Calculations on CH3CH2I* → CH3CHI* + H* on Ru(0001) precovered with 0.6 cymene nm⁻² (1.59 nm² cell, cymene: p-cymene) with optB88-vdW//rev-vdW-DF2 (remark: the same calculation in rev-vdW-DF2 missed its lab check on clean surfaces' barriers; any barrier to entering the layer is left out; only an estimate, as no saddle converged; further bonds break past the saddle; the top lies below the separated reactants or products) yield a TS energy vs. gas-phase reactant of -0.83 eV.
Calculations on the reaction Rh(C2H4)2(acac)* → Rh(CH3C(O)CHC(CH2)O)(C2H4)2* + H* on Rh(211) precovered with 11.2 H per nm² (1.78 nm² cell, acac: acetylacetonate) with optB88-vdW//rev-vdW-DF2 (remark: the same calculation in rev-vdW-DF2 missed its lab check on clean surfaces' barriers; any barrier to entering the layer is left out) yield a TS energy vs. gas-phase reactant of -1.51 eV.
With RPBE//rev-vdW-DF2, we obtain for N2H4* → NH2NH* + H* on Mo(110) precovered with 1.7 C6H6/nm² (1.75 nm² cell) (remark: any barrier to entering the layer is left out) a TS energy vs. gas-phase reactant of 0.18 eV.
Calculations on the step HCOOH* → COOH* + H* on hfac-precovered Ir(111) (1.9 hfac/nm²) (1.61 nm² cell, hfac: hexafluoroacetylacetonate) with rev-vdW-DF2 (remark: this method missed its lab check on clean surfaces' barriers; any barrier to entering the layer is left out) yield a TS energy vs. gas-phase reactant of -0.06 eV.